Lu14RhHfW8O48 in P2 / r²SCAN / shear modulus 81 GPa / Young's modulus 212 GPa